DFT results

diamond cubic Si [Fd-3m], Se on Si's site next to interstitial Ni, charge 0, atom: Si with 3 Si at 2.33 to 2.35 Å and 1 Se at 2.48 Å, 2.5 Å from the defect | PBEsol ΔSCF on r²SCAN geometries (remark: such values missed their lab check; one k-point can split like atoms by about 0.3 eV; the frozen core may make Si's shifts 10 to 20% too large) | Si 2p core-level shift (CLS) referenced to the ideal bulk crystal: 0.30 eV